First-principles data

*IrO₂ → *IrO + *O over Ir(100) was studied in harmonic transition-state theory on rev-vdW-DF2 (remark: this method missed its lab check on barriers), where its log10 of the forward rate constant in s⁻¹ at 200 °C equals 9.0, its log10 of the forward rate constant in s⁻¹ at 300 °C equals 9.7, its log10 of the forward rate constant in s⁻¹ at 400 °C equals 10.2 and its log10 of the reverse rate constant in s⁻¹ at 300 °C, per site at unit coverages equals 3.0.

Within harmonic transition-state theory on r2SCAN+rVV10//rev-vdW-DF2, SiClCH₃* → SiCH₃* + Cl* on Si/Ti-terminated Ti₅Si₃(0001) (remark: the same calculation in rev-vdW-DF2 missed its lab check on barriers; run without spin, with rev-vdW-DF2's change with spin added; the program warned about an electronic state; the barrier may be too low, as DFT didn't follow the whole path; the saddle is mainly another motion than the bond's breaking) is found to have a log10 of the forward rate constant in s⁻¹ at 200 °C of 11.0, a log10 of the forward rate constant in s⁻¹ at 300 °C of 11.5, a log10 of the forward rate constant in s⁻¹ at 400 °C of 11.8 and a log10 of the reverse rate constant in s⁻¹ at 300 °C, per site at unit coverages of 1.5.

Within harmonic transition-state theory on optB88-vdW//rev-vdW-DF2, the reaction Ru(Me-amd)2(CO)2* + O* → Ru(Me-amd)2(CO)* + CO2* on Ru(0001) (Me-amd: N,N'-dimethylacetamidinate) (remark: the same calculation in rev-vdW-DF2 missed its lab check on barriers; the saddle is only one stage's, and another may be higher; a lower path, on which other bonds change too, may exist; the barrier may be far too high, as the path may not begin at the reactant's lowest pose; DFT didn't follow the whole path) is found to have a log₁₀(k_1/s⁻¹), forward step, per site with θ = 1 for each adsorbed reactant, T = 200 °C of -10.1, a log₁₀(k_1/s⁻¹), forward step, per site with θ = 1 for each adsorbed reactant, T = 300 °C of -5.9 and a log₁₀(k_1/s⁻¹), forward step, per site with θ = 1 for each adsorbed reactant, T = 400 °C of -3.1.

the reaction dmap* + H₂O₂* → Hdmap* + OOH* on Ni(111) (Hdmap: 1-dimethylamino-2-propanol, dmap: 1-dimethylamino-2-propoxide) was studied in harmonic transition-state theory on optB88-vdW//rev-vdW-DF2 (remark: the same calculation in rev-vdW-DF2 missed its lab check on barriers; close to its periodic image, so may depend on the cell's size; no saddle was found on the path; a reactant or product has no intact minimum; further bonds break past the saddle), where its log₁₀(k_1/s⁻¹), forward step, per site with θ = 1 for each adsorbed reactant, T = 200 °C equals 10.5, its log₁₀(k_1/s⁻¹), forward step, per site with θ = 1 for each adsorbed reactant, T = 300 °C equals 10.9 and its log₁₀(k_1/s⁻¹), forward step, per site with θ = 1 for each adsorbed reactant, T = 400 °C equals 11.2.

the reaction Hf(CpH)(NH2)CpCl* → Hf(CpH)(NH2)(Cp)* + Cl* on Hf/N-terminated HfN(100) was studied in harmonic transition-state theory on r2SCAN+rVV10//rev-vdW-DF2 (remark: the same calculation in rev-vdW-DF2 missed its lab check on barriers), where its log10 of the forward rate constant in s⁻¹ at 200 °C equals 9.8, its log10 of the forward rate constant in s⁻¹ at 300 °C equals 10.3, its log10 of the forward rate constant in s⁻¹ at 400 °C equals 10.8 and its log10 of the reverse rate constant in s⁻¹ at 300 °C, per site at unit coverages equals 9.2.

Within harmonic transition-state theory on RPBE//rev-vdW-DF2, the dissociation step C2(a) → 2 C(a) on RuAl(110) with an outermost layer of Al and Ru atoms is found to have a log10 of the forward rate constant in s⁻¹ at 200 °C of -0.7, a log10 of the forward rate constant in s⁻¹ at 300 °C of 1.7, a log10 of the forward rate constant in s⁻¹ at 400 °C of 3.4 and a log10 of the reverse rate constant in s⁻¹ at 300 °C, per site at unit coverages of -6.6.

Within harmonic transition-state theory on RPBE//rev-vdW-DF2, the splitting of surface-bound MoCl₅ into surface-bound MoCl₄ and one chlorine adatom on the molybdenum/silicon-terminated (110) face of tetragonal MoSi₂ is found to have a log10 of the forward rate constant in s⁻¹ at 200 °C of 9.8, a log10 of the forward rate constant in s⁻¹ at 300 °C of 10.4, a log10 of the forward rate constant in s⁻¹ at 400 °C of 10.8, a log10 of the reverse rate constant in s⁻¹ at 300 °C, per site at unit coverages of 5.1 and a log10 of the reaction probability per gas-surface collision at 300 °C of 0.0.

Within harmonic transition-state theory on RPBE//rev-vdW-DF2, dissociation of Al(Me-amd)(C₂H₅)₂* into Al(C₂H₅)₂* and Me-amd* on NiAl(100) with Al termination (Me-amd: N,N'-dimethylacetamidinate) (remark: a bond is so stretched that an adsorbate may be little more than its pieces) is found to have a log10 of the forward rate constant in s⁻¹ at 200 °C of 7.4, a log10 of the forward rate constant in s⁻¹ at 300 °C of 8.5 and a log10 of the forward rate constant in s⁻¹ at 400 °C of 9.3.

Within harmonic transition-state theory on r2SCAN+rVV10//rev-vdW-DF2, Si₂H₆* → SiH₃SiH₂* + H* on Mo(110) precovered with 3.6 Br/nm² (A = 1.12 nm²) (remark: the same calculation in rev-vdW-DF2 missed its lab check on clean surfaces' barriers; an adsorbate has partly split; it may split as it lands; may be too fast, as any rise to the separated fragments isn't counted; a reactant or product has no intact minimum; further bonds break past the saddle) is found to have a log10 of the forward rate constant in s⁻¹ at 200 °C of 13.0, a log10 of the forward rate constant in s⁻¹ at 300 °C of 13.1 and a log10 of the forward rate constant in s⁻¹ at 400 °C of 13.1.

Within harmonic transition-state theory on RPBE//rev-vdW-DF2, Al(N(CH₃)₃)* → Al* + N(CH₃)₃* on Al-terminated Ni₂Al₃(10-11) is found to have a log10 of the forward rate constant in s⁻¹ at 200 °C of 7.0, a log10 of the forward rate constant in s⁻¹ at 300 °C of 8.2, a log10 of the forward rate constant in s⁻¹ at 400 °C of 9.0 and a log10 of the reverse rate constant in s⁻¹ at 300 °C, per site at unit coverages of 10.5.

Within harmonic transition-state theory on optB88-vdW//rev-vdW-DF2, the reaction CoO(iPr-amd)* → Co(iPr-amd)* + O* on Co(0001) (iPr-amd: N,N'-diisopropylacetamidinate) (remark: the same calculation in rev-vdW-DF2 missed its lab check on barriers; the barrier may be far too high, as the path may not begin at the reactant's lowest pose) is found to have a log10 of the forward rate constant in s⁻¹ at 200 °C of 6.8, a log10 of the forward rate constant in s⁻¹ at 300 °C of 8.0, a log10 of the forward rate constant in s⁻¹ at 400 °C of 8.9 and a log10 of the reverse rate constant in s⁻¹ at 300 °C, per site at unit coverages of 10.0.

Within harmonic transition-state theory on RPBE//rev-vdW-DF2, the reaction RhF6* → RhF5* + F* on Si-terminated MnP-type RhSi(011) (axes b < a < c) precovered with 7.6 CH3 per nm² (A = 1.58 nm²) (remark: the layer rearranges into a higher form than its reference, and a lower one may exist; the search may have missed a lower arrangement of the layer; may be too fast, as any rise to the separated fragments isn't counted) is found to have a log10 of the forward rate constant in s⁻¹ at 200 °C of 8.5, a log10 of the forward rate constant in s⁻¹ at 300 °C of 9.2 and a log10 of the forward rate constant in s⁻¹ at 400 °C of 9.7.